| formula | symmetry | system | theory | remark | result |
|---|---|---|---|---|---|
| the reaction Ta(NH3)Br* → Ta(NH3)* + Br* on N-terminated ε-TaN(10-11) | - | - | harmonic transition-state theory on rev-vdW-DF2 | this method missed its lab check on barriers | log₁₀ of the forward rate constant kf (s⁻¹) at 200 °C 10.1; log₁₀ of the forward rate constant kf (s⁻¹) at 300 °C 10.7; log₁₀ of the forward rate constant kf (s⁻¹) at 400 °C 11.0; 300 °C reverse rate constant per site at unit coverages, log10(k/s⁻¹) 10.5 |
| beta-Ga2O3 | C2/m | S on O's site next to a vacancy of O, charge 0, on the O site with 3 Ga at 1.84 to 1.94 Å | r2SCAN | such values missed their lab check | O 1s BE(defective) − BE(pristine), initial state only, single atom, higher-valued of 2 kinds of site at 3.8 Å from the defect centre -0.05 eV; oxygen 1s initial-state core-level shift (CLS) in binding energy with respect to the pristine crystal, for the one atom with the lower value among 2 inequivalent types 3.9 Å from the center of the defect 0.21 eV; O 1s BE(defective) − BE(pristine), initial state only, single atom, higher-valued of 2 kinds of site at 3.9 Å from the defect centre 0.28 eV; oxygen 1s initial-state core-level shift (CLS) in binding energy with respect to the pristine crystal, for the one atom with the lower value among 2 inequivalent types 4.4 Å from the center of the defect -0.15 eV; O 1s BE(defective) − BE(pristine), initial state only, single atom, higher-valued of 2 kinds of site at 4.4 Å from the defect centre 0.22 eV |
| the hcp Ru(0001) / 3.5 S atoms per nm² / hcp Ru(0001) junction | - | listed from the bottom up, close-packed rows parallel | RPBE | the same calculation in r2SCAN missed its lab check; an idealized interface; the parted faces rebuild | work of separation along the weakest cleavage plane 3.41 J/m^2 |
| gas-phase dissociative electron attachment e⁻ + MeOCH2CH2OMe → CH3OCH2CH2O⁻ + CH3 | - | parent molecule: 1,2-dimethoxyethane | ωB97M-V//ωB97X-D3(BJ) | not checked against measurements | 0 K thermochemical threshold energy 1.63 eV |
| the reaction CH3OH* + F* → CH3O* + HF* on Mo(110) precovered with 10.7 F per nm² | - | 1.12 nm² cell | r²SCAN+rVV10//rev-vdW-DF2 | the same calculation in rev-vdW-DF2 missed its lab check on clean surfaces' barriers; the layer has a lower arrangement that the search missed | TS energy shift, covered minus clean surface, gas-referenced -0.02 eV |
| Si_Mo in free-standing monolayer 2H-MoS2 | - | - | dielectric-dependent range-separated hybrid r²SCAN | - | equilibrium charge state at midgap 0.00 e; most positive thermodynamically stable charge 1 e; smallest stable q (signed) -2 e |
| baddeleyite (ZrO2) | - | tin at the zirconium position, charge +1, spin 1/2, about C1 symmetry, nucleus: Zr with 7 O at 2.04 to 2.25 Å, 2.22 Å from the atom with the most spin | r²SCAN on HSE06 geometries | - | ⁹¹Zr quadrupole coupling constant CQ -14.4 MHz; spin-up minus spin-down electron count in the atom's Voronoi cell -0.013 electrons |
| isolated neutral Li–Tl diatomic system | - | lowest electronic state found, spin-unrestricted | scalar-relativistic r²SCAN | - | net unpaired electron count at an internuclear distance of 0.9 Å 2; net unpaired electron count at an internuclear distance of 1 Å 2; net unpaired electron count at an internuclear distance of 1.1 Å 2; net unpaired electron count at an internuclear distance of 1.2 Å 2; net unpaired electron count at an internuclear distance of 1.3 Å 2; net unpaired electron count at an internuclear distance of 1.4 Å 2 |
| 8-layer stack of BN in Ab Bc Ca Ab Bc Ca Ab Bc stacking | - | sites lettered from the bottom, anions in capitals | rev-vdW-DF2 with spin-orbit coupling | not checked against measurements | valence band maximum at the K point with respect to the top-surface vacuum level -5.054 eV; projected weight of the highest-energy valence band state on layer 1 from the bottom 100 %; projected weight of the highest-energy valence band state on layer 2 from the bottom 0.00 %; projected weight of the highest-energy valence band state on layer 3 from the bottom 0.00 %; projected weight of the highest-energy valence band state on layer 4 from the bottom 0.00 %; projected weight of the highest-energy valence band state on layer 5 from the bottom 0.00 % |
| AlN | P63mc | ordered alloy formed by replacing 1 out of every 8 Al atoms with C, wurtzite structure, neutral Al7CN8 cell of symmetry P3m1, in tension along [0001], other stresses relaxed | RPBE | not checked against measurements; earlier instabilities weren't tested; the crystal gives way abruptly | theoretical tensile strength, taken at the first true-stress peak 21.1 GPa; engineering strain at the peak of the tensile stress–strain curve 8.1 % |
| a-SiBCN (8 at.% H, Si28B24N54C8H10 supercell) | - | reaction Si-C + NH3 → Si-NH2 + H-C of one molecule with one Si-C bond, at one 1.77 Å bond picked for a low transition state and for a low product, with the attacked Si bonded to 2 N and 1 C, and the leaving C to 1 B and 2 Si at angles of 110° and 117° to the bond, with the molecule beside it, before it reacts | r²SCAN+rVV10 | the glass is a bond-switching model | attacked-Si Bader charge 2.98 e; Bader charge of the leaving carbon -2.65 e; Bader charge of the nitrogen from the molecule -1.49 e; net Bader charge on the transferring H 0.48 e |
| gas-phase DEA reaction SeH(NCO) + e⁻ → Se(NCO) + H⁻ | - | - | PBE0-D3(BJ)//ωB97X-D3(BJ) | not checked against measurements | 0 K thermochemical threshold energy 2.32 eV |
| D022 Al3Ta | I4/mmm | r2SCAN structure | PBEsol + Boltzmann transport with a constant relaxation time | the same calculation in r2SCAN missed its lab check on Hall coefficients for a constant mean free path; the mean Hall coefficient's sign depends on the scattering that is assumed | low-field ordinary Hall constant at 295 K for a field applied along the a direction (positive if hole-like) -46.5 ×10⁻¹⁰ m³/C; ordinary Hall resistivity per unit field ρH/B at 295 K for weak B along c (negative for electron-like conduction) 30.8 ×10⁻¹⁰ m³/C; low-field ordinary Hall constant at 295 K, averaged over field directions (positive if hole-like) -20.7 ×10⁻¹⁰ m³/C |
| an O vacancy in amorphous In-Ga-Zn oxide (In:Ga:Zn = 1:3:2) | - | 168-atom sample no. 6, Fermi level at the conduction band minimum, against ½O2 | HSE06 (relaxed in HSE06) | a learned potential made the glass; not checked against measurements | ΔEf(min) + ΔEm(long-range) for charge state +2 4.52 eV |
| bare C54-TiSi2(001) | - | C atom (bonded to 3 H and C) of intact adsorbed acetic acid, coverage 0.64 per nm² | r²SCAN ΔSCF on r²SCAN+rVV10 geometries | its lab check passed, but had no case like this; the thin slab distorts; the surface is metastable, as it has a lower form | EB(C 1s) (EF = 0, calibrated to one experimental line) 285.53 eV |
| the reaction MoO2Cl2* + SiCl3* → MoO2Cl* + SiCl4* on Mo/Si-terminated tetragonal MoSi2(110) | - | - | optB88-vdW//rev-vdW-DF2 | the same calculation in rev-vdW-DF2 missed its lab check | activation energy relative to the separately adsorbed reactants 0.73 eV |
| Cu solute at the Σ5(310)[001] STGB in fcc Al | - | substituting for Al 1.3 Å from the boundary plane, one solute atom per 1.01 nm² | r2SCAN | this method missed its lab check | energy change on moving the solute from a substitutional site in bulk Al to the segregation site -0.27 eV |
| a-SiO2 at a surface coverage of 4.1 OH/nm² | - | reaction O-H* + SiH3(NiPr2) → O-SiH2(NiPr2)* + H2 (first ligand exchange), 1.45 nm² cell | rev-vdW-DF2//r²SCAN+rVV10 | r2SCAN+rVV10 missed its lab check on barriers; includes a rearrangement after desorption; one patch of a glass that a learned potential made | overall barrier for reaction and desorption, taken as the largest uphill energy difference from any earlier to any later state 1.30 eV |
| native-oxide model for ruthenium consisting of a disordered RuO2 layer on Ru(0001) with 3.8 OH per square nanometre | - | tricarbonyl(trimethylenemethane)ruthenium adsorbed on a full inhibitor layer of (dimethylamino)trimethylsilane (bound by SiMe3(NMe2) + H* → SiC3H9* + C2H7N; 2.5 per nm²), 1.57 nm² cell, gas at 10 Pa | transition-state theory on rev-vdW-DF2//r²SCAN+rVV10 | not checked against measurements; its electronic state is in doubt; one patch of a glass that a learned potential made; with estimated vibrations | common logarithm of the fraction of sites occupied by the intact molecule at equilibrium at 250 °C, disregarding reactions -10.3 |
| gas-phase dissociative electron attachment e⁻ + Zn(iPr)2 → Zn(iPr) + iPr⁻ | - | - | ωB97M-V//ωB97X-D3(BJ) | not checked against measurements | 0 K thermochemical threshold energy 2.81 eV |
| bare (100) face of TiN | - | reaction [C6H6N]* + Mo(PhEt)2 → [C6H6N]Mo(PhEt)* + PhEt (Mo(PhEt)2 = bis(ethylbenzene)molybdenum) at a full inhibitor layer of aniline (bound by aniline → C6H6N* + ½ H2; 4.5 per nm²), 1.78 nm² cell | r²SCAN+rVV10 | not checked against measurements; a structure isn't fully relaxed; from a constrained structure, not a true saddle | apparent activation energy relative to the separated reactants 5.56 eV |
| gamma′-Cu3Al | - | (111) top surface, current in that plane and perpendicular to [10-1], single crystal with fully diffuse surfaces, with the a axis shorter than b | r²SCAN + a Boltzmann size-effect model | not checked against measurements; its bulk resistivity comes from a calculation that missed its lab check | electrical resistivity as a 5 nm thin film at 295 K 13.4 μΩ-cm; electrical resistivity as a 10 nm thin film at 295 K 9.39 μΩ-cm; electrical resistivity as a 20 nm thin film at 295 K 7.16 μΩ-cm |
| Si0.5Ge0.5(100)-(2×1), with one H on each dimer atom | - | etch step (*Ge)2GeF2 + HF(g) → (*Ge)GeF3 + *GeH (HF breaking the Ge-Ge back bond; once the site has reacted with 1 HF), 1.22 nm² cell | r²SCAN+rVV10 | one random arrangement of the alloy | Ge-F distance of the newly formed bond in the product 1.75 Å; Ge-H distance of the newly formed bond in the product 1.54 Å |
| single Ti atom on freestanding pristine monolayer 1H-WS2 | - | - | HSE06+rVV10 on r²SCAN+rVV10 geometries | not checked against measurements; a trap on the path costs more to leave; assumes that the spin changes freely | out-of-plane migration barrier through the layer from the landing site 2.72 eV |
| amorphous phase of In-Ga-Zn-O with 4:2:3 cation stoichiometry | - | In atom (neighbours O at 2.01, 2.03, 2.11 and 2.11 Å; nearest metal Zn at 3.20 Å; 2.57 Å from the defect) at an O vacancy (charge +2; the missing O was bonded to 2 In and 1 Zn; nearest metals Zn at 2.0 Å, In at 2.4 Å, In at 2.6 Å, In at 3.1 Å and Zn at 3.1 Å) | r²SCAN ΔSCF | not checked against measurements; a learned potential made the glass; without the cell's charged background, about 0.2 eV higher per unit of positive charge | EB(In 3d) − ⟨EB(In 3d, defect-free film)⟩ 0.62 eV |
| As-doped wurtzite Al0.67Sc0.33N (4.17% anion substitution) | - | stress-free, one quasi-random Al32Sc16N46As2 cell | r²SCAN+rVV10 | - | volumetric mass density 3.459 g/cm^3; effective IR-active phonon frequency for E ⊥ c 586 cm^-1; effective polar phonon frequency (∥ c) 497 cm^-1 |
| InGaZnO4 quenched into the amorphous state at 3 K ps⁻¹ | - | O atom (bonded to 1 In, 2 Ga and 1 Zn; 3.95 Å from the defect) at an O vacancy (charge 0; the missing O was bonded to 2 Ga and 2 Zn; nearest metals Ga at 1.5 Å, Zn at 1.8 Å, Zn at 1.9 Å, Ga at 2.4 Å and Zn at 3.5 Å) | r2SCAN | such values missed their lab check; a learned potential made the glass | ¹⁷O quadrupole coupling C_Q (eQV_zz/h) -3.30 MHz; electric field gradient asymmetry parameter 0.43 |
| reaction Rh(acac)(cod)* → Rh(CH3C(O)CHC(CH2)O)(cod)* + H* on Rh(111) precovered with 5.7 NH per nm² | - | 1.57 nm² cell, acac: acetylacetonate, cod: 1,5-cyclooctadiene | rev-vdW-DF2 | this method missed its lab check on clean surfaces' barriers; any barrier to entering the layer is left out | ETS − E(gas-phase reactant) 0.02 eV |
| otherwise clean germanium(001)-2×1, strained by +1.5% in-plane | - | reaction H* + H* → H2(g) (recombinative desorption) at the two atoms of one dimer (Ge-H and Ge-H), 2.64 nm² cell | HSE06-D3(BJ)//r²SCAN+rVV10 | not checked against measurements | reaction energy to the separated products 1.21 eV; reaction energy to the adsorbed products, before desorption 1.12 eV; ΔE_des of the gaseous product 0.09 eV |
| the reactant complex of the gas-phase reaction Al(CH3CH(CH3)O)(CH3)2 + Si(OH)(NH2)3 → Al(CH3CH(CH3)O)(OSi(NH2)3)(CH3) + CH4 | - | singlet; second reactant: a molecular model of a silanol on nitride; surface modeled: silicon nitride | ωB97X-D3(BJ) | - | distance between the Al and C atoms whose bond is broken in the reaction 1.97 Å; Mayer bond order (MBO) of the Al–C bond cleaved during the reaction 1.07; distance between the H and O atoms whose bond is broken in the reaction 0.99 Å; Mayer bond order (MBO) of the H–O bond cleaved during the reaction 0.86; Al–O separation for the bond created by the reaction 3.44 Å; Al-O Mayer bond order (bond formed by the reaction) 0.00 |
| 4H polytype of SiC (P6₃mc) with indium substituted for 2.08% of its silicon atoms (1.0×10²¹ dopants per cm³) | - | periodic array of neutral dopants, site beside 4 C (hexagonal), at the undoped r2SCAN lattice, site symmetry 3m, no spin-orbit coupling | LAK on r²SCAN geometries | the same calculation in HSE06 missed its lab check; another form is close in energy, and other methods may prefer it | calculated energy gap change of the dopant-free host with an equal number of holes in a homogeneous neutralizing background 0.026 eV; conductivity effective mass of the undoped host with an equal hole concentration in jellium 1.07 m₀; unscreened Drude plasma frequency of the pure host with equivalent jellium-compensated hole doping 1.14 eV |
| diamond cubic Si | Fd-3m | complex of an indium substitutional and iron in an interstitial position, charge 0, spin 3/2, about C2v symmetry, nucleus: In with 4 Si at 2.51 to 2.62 Å and 1 Fe at 2.74 Å, part of the defect, 2.74 Å from the atom with the most spin | DD-PBE0 on HSE06 geometries | - | spin-up minus spin-down electron count in the atom's Voronoi cell 0.070 electrons |